DFT results

praseodymium nickel germanide (PrNiGe2) in Cmcm, (131) surface | DFT-r2SCAN (remark: on (131), nearest to Ni) | final-state energy for CH4 dissociation onto adjacent sites (r2SCAN) 0.48 eV
beta-ZrSi in Cmcm, (010) surface | DFT-r2SCAN (remark: on (010), nearest to Zr) | final-state energy for CH4 dissociation onto adjacent sites (r2SCAN) -0.20 eV
Zr4N5 in C2/m, (31-2) surface | DFT-r2SCAN (remark: on (31−2), C next to Zr, H to N) | final-state energy for CH4 dissociation onto adjacent sites (r2SCAN) 0.35 eV
neodymium oxide (Nd2O3) in R-3c, (01-12) surface | DFT-r2SCAN (remark: on (01−12), C next to Nd, H to O) | final-state energy for CH4 dissociation onto adjacent sites (r2SCAN) 0.40 eV
calcium nickel copper arsenide (Ca12NiCu11As12) in P-62m, (11-24) surface | DFT-r2SCAN (remark: on the NiCu5As6 side of (11−24), next to Ca and Ni) | final-state energy for CH4 dissociation onto adjacent sites (r2SCAN) -0.41 eV
FeRu2OsGeSi3 in P21, (100) surface | DFT-r2SCAN (remark: on (100), next to Os) | final-state energy for CH4 dissociation onto adjacent sites (r2SCAN) -0.06 eV
yttrium cobalt germanide (YCoGe2) in Cmcm, (131) surface | DFT-r2SCAN (remark: on (131), nearest to Co) | final-state energy for CH4 dissociation onto adjacent sites (r2SCAN) -0.03 eV
palladium selenide (Pd4Se) in P-421c, (112) surface | DFT-r2SCAN (remark: on the Pd side of (112), nearest to Pd) | final-state energy for CH4 dissociation onto adjacent sites (r2SCAN) 0.23 eV
LaIrIn in P-62m, (10-10) surface | DFT-r2SCAN (remark: on (10−10), nearest to In and Ir) | final-state energy for CH4 dissociation onto adjacent sites (r2SCAN) -0.21 eV
lutetium iridium boride (LuIr4B4) in I41/acd, (100) surface | DFT-r2SCAN (remark: on (100), nearest to Ir and Lu) | final-state energy for CH4 dissociation onto adjacent sites (r2SCAN) 0.35 eV
C15b ZrCu5, (110) surface | DFT-r2SCAN (remark: on (110), nearest to Cu) | final-state energy for CH4 dissociation onto adjacent sites (r2SCAN) -0.72 eV
Hf2Nb3AlGeSi2 in Pnma, (101) surface | DFT-r2SCAN (remark: on (101), C next to Hf and Nb, H to Al and Nb) | final-state energy for CH4 dissociation onto adjacent sites (r2SCAN) -0.92 eV